compound & symmetry & system & functional & remark & result \\
\hline
non-crystalline In–Ga–Zn oxide with [In]:[Ga]:[Zn] = 1:4:1 & - & Ga atom (neighbours O at 1.85, 1.85 and 1.89 Å; nearest metal Ga at 2.96 Å; 1.71 Å from the defect) with the most spin in its sphere at an O vacancy (charge +1; the missing O was bonded to 1 In and 2 Ga; nearest metals Ga at 1.7 Å, Ga at 2.2 Å, In at 2.5 Å, Ga at 3.1 Å and Ga at 3.4 Å) & LAK on r²SCAN geometries & a learned potential made the glass; this form is never the stable one in HSE06 & site-projected s spin magnetisation (PAW sphere) 0.133 electrons; α minus β p-electron population in the atom's PAW sphere 0.115 electrons; d component of the site-projected spin magnetisation (PAW sphere) 0.007 electrons \\
AlH₃Cl_ads + WCl₄_ads → WHCl₄_ads + AlH₂Cl_ads over W(110) & - & - & RPBE//rev-vdW-DF2 & only an estimate, as no saddle converged & activation barrier with respect to the separately adsorbed reactants 0.77 eV \\
elementary step CH₃CH₂CH₂* + * → CH₃CH₂CH* + H* on θ-CuAl₂(001) with Al termination & - & - & r²SCAN+rVV10//rev-vdW-DF2 & the same calculation in rev-vdW-DF2 missed its lab check & E_TS − E_IS, with the adsorbed reactant as initial state 1.40 eV \\
monoclinic ZrO2 & P21/c & Ti on Zr's site, charge +2, spin 1, about C1 symmetry, nucleus: O with 3 Zr at 2.06 to 2.14 Å, 4.99 Å from the atom with the most spin & DD-PBE0 on HSE06 geometries & a lower, rearranged state exists & a_iso(¹⁷O) -2.78 MHz; anisotropic part b of the ¹⁷O hyperfine interaction (A∥ = a_iso + 2b) -3.62 MHz; Voronoi atomic spin population ρ 0.041 electrons \\
β-Si₃N₄ & P6₃/m, No. 176 & hydrogen at an interstitial site complexed with carbon at the nitrogen position (Hᵢ–C_N), charge 0, Cs symmetry, local vibrational mode: the highest of 2, mainly a stretch of C-H & r2SCAN & - & H→D isotope shift of the defect's harmonic vibrational frequency -784.2 cm^-1; ν(H)/ν(D) (harmonic, H → D at the defect) 1.366; ¹²C→¹³C isotope shift of the harmonic frequency for the defect's C atom -7.9 cm^-1 \\
dissociation of adsorbed AlH(CH₃)₂ into adsorbed Al(CH₃)₂ and H on CO-precovered Al/Ni-terminated NiAl(110) (8.5 CO/nm²) & - & 0.94 nm² cell & harmonic transition-state theory on RPBE//rev-vdW-DF2 & the reactant is unbound in this method, so this means little & decadic logarithm of the forward rate coefficient in s⁻¹ at 200 °C 9.8; decadic logarithm of the forward rate coefficient in s⁻¹ at 300 °C 10.3; decadic logarithm of the forward rate coefficient in s⁻¹ at 400 °C 10.6 \\
Mg in place of Ga at the 180° domain wall on (10-10) in wurtzite GaN & - & the zigzag inversion boundary IDB*, charge -1, one defect per 197 Å² of wall & r²SCAN on r²SCAN+rVV10 geometries & not checked against measurements; uncorrected for its images' field, which can attract the wall & trapping energy of the defect at the domain wall, positive if attractive 0.095 eV; magnitude of the energy change of the defect from one domain to the other 0.000 eV \\
gas-phase ion-pair formation e⁻ + GaMe2(NHMe) → GaMe(NHMe)⁺ + CH3⁻ + e⁻ & - & - & ωB97M-V//ωB97X-D3(BJ) & not checked against measurements & 0 K thermochemical limit for the reaction 9.37 eV \\
CsCl-type YCd & - & r2SCAN structure & r²SCAN + Boltzmann transport with a constant mean free path & this method missed its lab check & Hall carrier concentration n_H at 295 K (from the magnitude of the mean R_H) 3.94 ×10²² cm⁻³; 295 K Hall mobility per nm of MFP 1.23 cm²/Vs \\
Hf₀.₅Zr₀.₅O₂:Gd (12.5 cat%) in the monoclinic P21/c phase with compensating V_O on 3.12% of sites & - & clamped to the polar phase's (001) plane at -2% biaxial strain, in its own lowest orientation, one quasi-random Hf14Zr14Gd4O62 cell & LDA & not checked against measurements & average low-frequency dielectric constant at constant strain 17.5; static ε^S_33 in the film frame, long axis along the normal and twofold axis in the plane 15.5; mean high-frequency relative permittivity 5.05; smallest principal static relative permittivity, strain-clamped 15.4; second-largest principal static permittivity at constant strain 18.1; largest principal low-frequency dielectric constant, clamped (fixed strain) 19.1 \\
amorphous In-Zn-O with In:Zn = 5:1 & - & 11 O atoms (those within 4 Å of the defect) at an O vacancy (charge 0; the missing O was bonded to 4 In; nearest metals In at 2.0 Å, In at 2.1 Å, In at 2.3 Å, In at 2.4 Å and In at 3.5 Å) & r2SCAN & not checked against measurements; a learned potential made the glass; it may ionize in a larger cell & average O 1s XPS binding-energy shift (initial-state approximation, referenced to the same atoms without the defect) 0.06 eV \\
CaGa₂ & P6₃/mmc, No. 194 & r2SCAN structure & LAK + Boltzmann transport with a constant mean free path & not checked against measurements & transverse ordinary magnetoresistance Δρ/ρ_0 (three-axis mean, B × mean free path = 100 T·nm) 1.9 %; transverse ordinary magnetoresistance Δρ/ρ_0 (three-axis mean, B × mean free path = 1000 T·nm) 100 %; relative resistivity change from orbital motion in a longitudinal magnetic field, averaged over three axes at Bℓ = 100 T nm 0.23 %; relative resistivity change from orbital motion in a longitudinal magnetic field, averaged over three axes at Bℓ = 1000 T nm 5.2 % \\
bare Ru(0001) & - & reaction Hf(NEtMe)4 → C12H31HfN4* + H* (by C-H scission; Hf(NEtMe)4 = tetrakis(ethylmethylamido)hafnium) at a full inhibitor layer of acetic acid (bound by AcOH → C2H3O2* + ½ H2; 7.6 per nm²), less one molecule per cell,, 1.57 nm² cell & r²SCAN+rVV10 & - & q_Bader of the reacting Ru atom at the transition state 0.15 e; q_Bader of the reacting C atom at the transition state -0.21 e; q_Bader of the reacting H atom at the transition state -0.11 e \\
near-interfacial H_i defect in an a-HfO₂/a-In₃GaZn₂O₈ stack & - & 0.8 Å into the amorphous In3GaZn2O8 from interface 2, bonded to 1 O at charge +1, bonded to 1 In at charge -1 & HISS & one site in one model; shallow levels aren't counted & stable charge state across the a-In₃GaZn₂O₈ band gap 1 e \\
gaseous MoCp⁻ & - & septet, anion of: (cyclopentadienyl)molybdenum & B2GP-PLYP-D3(BJ)//ωB97X-D3(BJ) & the singlet is spin-contaminated, so the true gap may differ much & electronic energy of the singlet relative to the septet 0.55 eV \\
diamond cubic Si & Fd-3m & interstitial Cu, charge +1, no free-carrier scattering, 1e20 defects/cm³, 300 K, relaxation-time approximation & r²SCAN + T-matrix and Boltzmann transport & this method missed its lab check on dopants that give free carriers; rough, as an atom is too loosely held to be harmonic & frequency below which phonons carry 50% of the heat 3.0 THz; phonon mean free path at 50% cumulative thermal conductivity 160 nm \\